{"formula": "Ti6Sn2O", "sg": "P-3m1", "xc": "MACE-MPA-0 (machine-learned potential)", "remark": "without LO-TO splitting", "ω_max(Γ) [1/cm]": 480}
{"formula": "Mg2Cu3Zn3", "sg": "Amm2", "xc": "GGA-PBEsol", "resistivity ρ at 300 K [μΩ cm]": 6.5}
{"formula": "CaSrSb", "sg": "I4/mmm", "xc": "HSE", "volume [A^3/atom]": 35.2}
{"formula": "YVIr2Al", "sg": "I-4m2", "xc": "GGA-PBEsol", "volume [A^3/atom]": 17.5}
{"formula": "Mo2CuAl", "sg": "I4/mmm", "case": "on the lattice of V2CuAl", "xc": "PBEsol+DMFT", "calculated VBM–CBM gap [eV]": 0.00}
{"formula": "NaLuBi2O6", "sg": "R3", "xc": "r²SCAN", "heat of formation [eV atom⁻¹]": -1.88}
{"formula": "Mg2SeTe", "sg": "R-3m", "case": "-0.5% uniaxial strain along [1-100]", "xc": "GGA-PBEsol", "minimum optical phonon frequency ω_min at the Γ point (imaginary modes negative) [1/cm]": 78.20, "phonon thermal conductivity perpendicular to the c-axis at room temperature [W/(m K)]": 2.666, "lattice contribution to the c-axis thermal conductivity at room temperature [W/(m K)]": 3.101}
{"formula": "Ga2NP", "sg": "R3m", "case": "-2% uniaxial strain along [1-100]", "xc": "HSE", "calculated VBM–CBM gap [eV]": 0.00}
{"formula": "RaCd2Sb2", "sg": "P-3m1", "xc": "HSE", "heat of formation [eV atom⁻¹]": -0.62}
{"formula": "SrCa4Mg", "sg": "P4/mmm", "xc": "HSE", "compression modulus [GPa]": 17}
{"formula": "Mg2Zn2OTe3", "sg": "Cm", "xc": "r²SCAN", "heat of formation [eV atom⁻¹]": -0.98}
{"formula": "fcc Cu", "case": "+1.5% biaxial strain in the (110) plane", "experiment": "unstrained Cu (Fm-3m): resistivity 1.68 μΩ cm (bulk)", "xc": "GGA-PBEsol", "resistivity ρ at 300 K [μΩ cm]": 1.7}
{"formula": "ScMoSnN", "sg": "P-6m2", "xc": "GGA-PBEsol", "resistivity ρ at 300 K [μΩ cm]": 28.0}
{"formula": "AgZr2Au3", "sg": "P4/mmm", "xc": "PET-OMAD-S (machine-learned potential)", "remark": "doubtful: the cell is unstable against strain in DFT", "C11 [GPa]": 120.8, "C12 [GPa]": 132.4, "C13 [GPa]": 136.0, "C33 [GPa]": 136.1, "C44 [GPa]": 56.06}
{"formula": "Ta2HfC3", "sg": "Immm", "case": "on the lattice of Ta2TiC3", "xc": "SG4", "density of states N(E) averaged over approximately E_F ± 0.2 eV [states/eV per atom]": 0.258}
{"formula": "Y2InCu3O6", "sg": "C2/m", "xc": "r²SCAN", "minimum optical phonon frequency ω_min at the Γ point (imaginary modes negative) [1/cm]": 36.57, "orientationally averaged electronic relative permittivity ε_r,∞": 4.766, "n_∞ (orientational average)": 2.183}
{"formula": "Mg6Se5S", "sg": "P-62m", "xc": "DFT-LDA", "calculated VBM–CBM gap [eV]": 2.32}
{"formula": "Ag2Pt3Zn", "sg": "P4/mmm", "xc": "r²SCAN", "density of states N(E) averaged over approximately E_F ± 0.2 eV [states/eV per atom]": 0.368}
{"formula": "Au2ZnSb", "sg": "R3m", "xc": "HSE", "volume [A^3/atom]": 20.8}
{"formula": "TiO2", "sg": "C2/m", "case": "on the lattice of HfO2", "experiment": "unstrained TiO2 (phase not stated): band gap 3.2 eV", "xc": "TPSSh", "calculated VBM–CBM gap [eV]": 2.89}
{"formula": "TiWN2", "sg": "Pmmn", "xc": "GGA-PBEsol", "resistivity ρ at 300 K [μΩ cm]": 24.1}
{"formula": "Ti3WZn2", "sg": "P4/mmm", "xc": "HISS", "density of states N(E) averaged over approximately E_F ± 0.2 eV [states/eV per atom]": 0.509}
{"formula": "BaCu2GeSe4", "sg": "I222", "case": "-1.5% biaxial strain in the (001) plane", "xc": "GGA-PBEsol", "volume [A^3/atom]": 24.4}
{"formula": "K5AuI4", "sg": "I4/mmm", "xc": "DFT-LDA", "calculated smallest direct gap [eV]": 3.028}